{"compound": "Pt2AgCu3", "space_group": "P4/mmm, no. 123", "method": "PBEsol+SOC", "electronic density of states near the Fermi level (within about 0.2 eV) [states/eV per atom]": 0.537}
{"compound": "Rb2SnHg2Te4", "space_group": "C2/m, no. 12", "method": "r²SCAN", "enthalpy of formation [eV atom⁻¹]": -0.6}
{"compound": "La2AlSbTe6", "space_group": "Cm, no. 8", "method": "r2SCAN+D3(BJ)", "calculated density [g/cm3]": 5.493, "average distance from each atom to its closest neighbor [Å]": 2.916, "lattice constant a [Å]": 21.48, "lattice constant b [Å]": 4.297, "c-axis lattice parameter [Å]": 7.864, "∠(a, c) of the conventional cell [degrees]": 96.78}
{"compound": "C2HgN2S2", "space_group": "C2/m, no. 12", "system": "under an applied pressure of 2 GPa", "method": "DD-RSH-CAM", "calculated direct band gap [eV]": 4.530}
{"compound": "FeRhAl2", "space_group": "P4/mmm", "method": "HSE", "elastic modulus C13 [GPa]": 107.4, "elastic modulus C33 [GPa]": 374.1, "elastic modulus C44 [GPa]": 135.4, "maximum spin magnetic moment on a single atom [μB]": 0.505, "νH": 0.213, "longitudinal sound velocity vl (polycrystalline) [km s⁻¹]": 7.164}
{"compound": "Mg3ZrPd4", "space_group": "P4/mmm, no. 123", "method": "GGA-PBEsol", "electronic density of states near the Fermi level (within about 0.2 eV) [states/eV per atom]": 0.564}
{"compound": "HfGeO4", "space_group": "I41/amd", "method": "GGA-PBEsol", "remark": "doubtful: two programs disagree under PBEsol", "birefringence Δn (ne − no)": 0.125}
{"compound": "NiCo2Sn2", "space_group": "P3m1, no. 156", "method": "OFR2", "electronic density of states near the Fermi level (within about 0.2 eV) [states/eV per atom]": 0.970}